According to transition-state theory on rev-vdW-DF2//r²SCAN+rVV10, SiH3Cl adsorbed on amorphous SiO2 with 4.1 OH per nm² (1.45 nm² cell) (remark: not checked against measurements; one patch of a glass that a learned potential made; the slab has a lower form) has an Arrhenius activation energy for molecular desorption (250 °C) of 0.40 eV, a log10 of the rate coefficient for molecular desorption in s⁻¹ at 150 °C of 10.3, a log10 of the rate coefficient for molecular desorption in s⁻¹ at 250 °C of 11.3, a log10 of the rate coefficient for molecular desorption in s⁻¹ at 350 °C of 11.9 and a log10 of the rate coefficient for molecular desorption in s⁻¹ at 450 °C of 12.3.
According to transition-state theory on r²SCAN+rVV10, HfCl4 adsorbed on (0001) face of ruthenium with atomic oxygen adsorbed in one of every four hcp hollows (2×2 periodicity) (surface cell area 1.01 nm²) (remark: not checked against measurements) has an Arrhenius activation energy for molecular desorption (250 °C) of 2.71 eV, a lg(A/s⁻¹) for desorption of the undissociated molecule, T = 250 °C of 16.9, a log10 of the rate coefficient for molecular desorption in s⁻¹ at 150 °C of -15.4, a log10 of the rate coefficient for molecular desorption in s⁻¹ at 250 °C of -9.2, a log10 of the rate coefficient for molecular desorption in s⁻¹ at 350 °C of -5.0 and a log10 of the rate coefficient for molecular desorption in s⁻¹ at 450 °C of -2.0.
At the transition-state theory on HSE06-D3(BJ)//r²SCAN+rVV10 level, SnCl4 adsorbed on a-Al2O3 (7.2 OH/nm²) (surface cell area 1.11 nm²) (remark: not checked against measurements; one patch of a glass that a learned potential made; the slab has a lower form) shows an Arrhenius activation energy for molecular desorption (250 °C) of 1.53 eV, a log10 of the rate coefficient for molecular desorption in s⁻¹ at 150 °C of -0.5, a log10 of the rate coefficient for molecular desorption in s⁻¹ at 250 °C of 3.0, a log10 of the rate coefficient for molecular desorption in s⁻¹ at 350 °C of 5.3 and a log10 of the rate coefficient for molecular desorption in s⁻¹ at 450 °C of 7.0.
According to transition-state theory on optB88-vdW//r²SCAN+rVV10, tetrakis(dimethylamido)hafnium adsorbed on a full inhibitor layer of butyltrihydroxysilane (bound by Si(nBu)(OH)3 + NH2* → SiC4H11O3* + NH3; 3.4 per nm²), less one molecule per cell, on amorphous Si3N4 with 4.3×10¹⁴ cm⁻² NH2 and 4.3×10¹⁴ cm⁻² NH (surface cell area 1.16 nm²) (remark: not checked against measurements; one patch of a glass that a learned potential made; the reference layer relaxed to a lower form; the slab has a lower form; with estimated vibrations) has an Arrhenius activation energy for molecular desorption (250 °C) of 1.55 eV, a log10 of the rate coefficient for molecular desorption in s⁻¹ at 150 °C of 0.6, a log10 of the rate coefficient for molecular desorption in s⁻¹ at 250 °C of 4.1 and a log10 of the rate coefficient for molecular desorption in s⁻¹ at 350 °C of 6.5.